Simulation summary

Formula	Space group	Case	Method	Remark	Result
Y3PtZn3Si2	P-62m	-	r2SCAN+rVV10	-	calculated VBM–CBM gap 0.0 eV
Cd3SnSe4	I-42m	-	PET-OMat-S (machine-learned potential)	-	average volume per atom 32 Å3/atom
YZn₂AlSi	Imm2	-	DFT-LDA	-	DOS near EF (about ±0.2 eV) 0.316 states/eV per atom
Cs₂ZnF₅	P4/mmm	under biaxial strain of +2% in the (001) plane, other dimensions fixed	HSE	-	lowest ω_opt(Γ) (< 0 if imaginary) 46.04 cm-1
NaIrTe₂	P6₃/mmc	-	GGA-PBEsol	-	hole conductivity effective mass (directional harmonic mean) 0.513 m_e; isotropic shear modulus μ (Hill approximation) 12.12 GPa; aggregate Young's modulus Y (VRH) 33.47 GPa; c11 111.8 GPa; c12 41.20 GPa
Cd4MgS3Te2	R3m	-	r²SCAN	-	conduction-band effective mass 0.13 m_e
LiSr₂AgO₄	P4/mmm	uniaxial ε_[001] = +3%, ε⊥ = 0	rVV10	-	E_strained − E_unstrained 6.089 meV/atom; uniaxial stress (tension positive) 4.469 GPa
Cd2SCl2	P-3m1	-	rev-vdW-DF2	-	average volume per atom 23 Å3/atom
Ag₂HgGeTe₄	I4̄	-	MS1	-	E_form -0.1 eV atom⁻¹
Ba₂AuP	R3m	-	PET-OMAD-S (machine-learned potential)	-	average volume per atom 35 Å3/atom
Cd₄Zn₂Al	I4/mmm	-	MACE-MPA-0 (machine-learned potential)	doubtful: it relaxed to a cell whose proportions differ from the given one's by over 8%	lowest ω_opt(Γ) (< 0 if imaginary) -41.63 cm-1
Fr4AuBr3	Cmmm	-	HSE	-	a 10.63 angstrom; b 15.02 angstrom; unit-cell edge length c 5.307 angstrom; calculated density 5.206 g/cc; average nearest-neighbor distance ⟨dNN⟩ 3.753 angstrom
ordered InAs₀.₄Sb₀.₆	Imm2	(001) in-plane biaxial strain of -1.5%	DFT-LDA	-	E_strained − E_unstrained 3.087 meV/atom; average in-plane stress (tensile positive) -1.077 GPa
Ba₃PtO₄	I4/mmm	(001) in-plane biaxial strain of +0.5%	DFT-LDA	-	average volume per atom 17 Å3/atom
CsKZnO₂	I4mm	-	r²SCAN	-	average volume per atom 24 Å3/atom
Be3ZnSeTe3	R3m	-	r2SCAN+D3(BJ)-ATM	-	E_form -0.5 eV atom⁻¹